[PBEsol with the coupling to phonons] V₃Re₄Si (Im3̄m): electronic specific heat coefficient γ = 10.02 mJ/(mol K²)
[PBEsol with the coupling to phonons] La₂Cu (C2/m): electronic specific heat coefficient γ = 16.82 mJ/(mol K²)
[PBEsol with the coupling to phonons] Os₂TiAl (Fm3̄m): electronic specific heat coefficient γ = 8.28 mJ/(mol K²)
[PBEsol with the coupling to phonons] LaN₂ (C2/c): electronic specific heat coefficient γ = 5.09 mJ/(mol K²)
[PBEsol with the coupling to phonons] PaAsO (P4/nmm): electronic specific heat coefficient γ = 2.07 mJ/(mol K²)
[PBEsol with the coupling to phonons] La₂RhN₃ (Immm): electronic specific heat coefficient γ = 8.30 mJ/(mol K²)